formula, symmetry, case, method, remark, result
MnFe4Ni3, Pmm2, -, TASK, -, DOS near EF (about ±0.2 eV) 0.752 states/eV per atom; spin polarisation of the electronic states near the Fermi level -66.06 %; highest spin magnetic moment among all atomic sites 3.487 μB
Na2ScTiO4, P2/m, -, PBEsol, doubtful, DOS near EF (about ±0.2 eV) 0.370 states/eV per atom
RhAgCu2, Pmm2, -, r2SCAN, -, DOS near EF (about ±0.2 eV) 0.671 states/eV per atom; shear modulus (VRH average) 50.28 GPa; Young's modulus E in the Hill approximation 137.0 GPa; Voigt-Reuss-Hill Poisson ratio ν_VRH 0.362; aggregate compressional wave velocity VP 4.749 km/s; isotropic aggregate VS 2.206 km/s
cubic Laves phase PuNi2, -, -, HISS, -, DOS near EF (about ±0.2 eV) 0.638 states/eV per atom; spin polarisation of the electronic states near the Fermi level 71.21 %; highest spin magnetic moment among all atomic sites 4.941 μB
In3Se4, R-3m, -, LDA, -, DOS near EF (about ±0.2 eV) 0.165 states/eV per atom
La2Mo2C3, C2/m, -, BEEF-vdW, -, DOS near EF (about ±0.2 eV) 0.441 states/eV per atom
Ta3Cr2, I4/mmm, +2.4% biaxial strain in the (001) plane, r2SCAN, -, DOS near EF (about ±0.2 eV) 1.108 states/eV per atom; E_strain 18.96 meV/atom; average in-plane stress (tensile positive) 8.101 GPa
MgGa, C2/m, +1.6% uniaxial strain along [001], vdW-DF-cx, -, DOS near EF (about ±0.2 eV) 0.393 states/eV per atom; average vF 10.27 10⁵ m/s
CoNi5, P4/mmm, -, r²SCAN-L, -, DOS near EF (about ±0.2 eV) 1.226 states/eV per atom; spin polarisation of the electronic states near the Fermi level -74.87 %; highest spin magnetic moment among all atomic sites 1.733 μB
Nb2ReS3Se3, Cm, -, HSEsol, -, DOS near EF (about ±0.2 eV) 0.289 states/eV per atom
Li2PbSn, F-43m, -, MS0, -, DOS near EF (about ±0.2 eV) 0.352 states/eV per atom; average vF 6.665 10⁵ m/s
Ni2AgCu5, C2/m, -, PBEsol, "doubtful: the average over energy may be far from the value at the Fermi level itself, and can even change the other way", DOS near EF (about ±0.2 eV) 0.553 states/eV per atom